Computed values

Q: What does Stillinger-Weber (force field) give for CdZn4SSe4 (space group #119)?
A: The min. optical phonon freq. at Γ (imag. as negative) is 56.54 1/cm.

Q: What does r2SCAN give for Mg3HgS4 (space group #215) (+3% biaxial strain in the (110) plane, other dimensions held)?
A: The min. optical phonon freq. at Γ (imag. as negative) is 57.95 1/cm, the mean electronic dielectric constant ε∞ is 4.645 and the n∞ (orientational average) is 2.155.

Task: estimate the PBEsol result for CaNi3 (space group #166).
Answer: min. optical phonon freq. at Γ (imag. as negative) 97.99 1/cm

Q: What does rVV10 give for InGaTe3 (space group #36) (+4.5% uniaxial strain along [100])?
A: The min. optical phonon freq. at Γ (imag. as negative) is 21.07 1/cm.